Compound, Space group, Case, Method, Remark, Result
W5Te8, "C2/m, monoclinic", -, DFT (PBEsol), -, E_form 0.10 eV/atom
Rh4NiCu, "P3m1, trigonal", -0.8% uniaxial strain along [0001], r2SCAN meta-GGA, -, electronic DOS in a window of about ±0.2 eV centered on the Fermi energy 1.085 states/eV per atom; DOS spin polarization near E_F -16.02 %; maximum local spin moment 1.018 Bohr magnetons
IrNiCu2, "C2/m, monoclinic", -2% biaxial strain in the (100) plane, r2SCAN meta-GGA, doubtful, strain-induced change in total energy 15.15 meV per atom
Co5Pd2, "Immm, orthorhombic", spins ferromagnetic, DFT-LDA, -, electronic DOS in a window of about ±0.4 eV centered on the Fermi energy 1.141 states/eV per atom; DOS spin polarization near E_F -52.90 %; maximum local spin moment 1.712 Bohr magnetons